* rutile GeO2 [P42/mnm], Cu at the Ge position, charge +1, spin 2, about C2v symmetry, nucleus: Ge with 6 O at 1.82 to 1.98 Å, 2.94 Å from the atom with the most spin, mean of 2 alike: r2SCAN on HSE06 geometries (remark: not a gapped ground state in this method) ⁷³Ge quadrupolar coupling constant 19.9 MHz, net unpaired spin inside the atomic Voronoi polyhedron -0.010 electrons